Calculated properties

| Formula | System | Functional | Remark | Molar reaction enthalpy Δ_rH at T = 298 K [kJ/mol] |
|---|---|---|---|---|
| gas-phase ligand exchange Ni(Me-amd)2 + AlH3 → NiH(Me-amd) + AlH2(Me-amd) | Me-amd: N,N'-dimethylacetamidinate | PBE0-D3(BJ)//ωB97X-D3(BJ) | not checked against measurements | -62.4 |